Computed values

Compound  Theory  Remark  0 K thermochemical threshold energy [eV]
gas-phase ion-pair formation e⁻ + AlH(OMe)2 → AlH(OMe)⁺ + OCH3⁻ + e⁻  ωB97M-V//ωB97X-D3(BJ)  not checked against measurements  10.19
dissociative electron attachment to gas-phase LuBr3 yielding Br⁻ and LuBr2  ωB97M-V//ωB97X-D3(BJ)  not checked against measurements  1.28
H2O⁺ + ScCl3 + 2e⁻ fragmentation channel of gas-phase ScCl3(OH2) under electron impact  r2SCAN-D4//ωB97X-D3(BJ)  not checked against measurements  13.58
gas-phase dissociative electron attachment e⁻ + SiH2(OEt)2 → SiH(OEt)2⁻ + H  r2SCAN-D4//ωB97X-D3(BJ)  not checked against measurements  2.68